When the (011) surface plane of Zn3LaGe (Cmcm) is calculated with DFT-r2SCAN, the work function is 3.76 eV.